{"compound": "Ti", "space_group": "P6_3/mmc", "system": "free-standing (10-11) nanofilm (thickness 0.45 nm), 4 atomic layers thick, outermost Ti layer on each side 0.37 Å from the subsurface layer before relaxation", "method": "r2SCAN meta-GGA", "remark": "magnetic here, unlike the bulk, perhaps spuriously", "relaxed interlayer spacing (layers 1 and 2 from the top) [Å]": 0.002, "relaxed interlayer spacing (layers 2 and 3 from the top) [Å]": 1.991, "relaxed interlayer spacing (layers 3 and 4 from the top) [Å]": 0.001}
{"compound": "TaN", "space_group": "P-6m2", "system": "free-standing (10-10) nanofilm (thickness 3.05 nm), asymmetric slab of 24 atomic layers, Ta-terminated top surface", "method": "r2SCAN meta-GGA", "relaxed interlayer spacing (layers 1 and 2 from the top) [Å]": 0.873, "relaxed interlayer spacing (layers 2 and 3 from the top) [Å]": 1.668, "relaxed interlayer spacing (layers 3 and 4 from the top) [Å]": 0.858}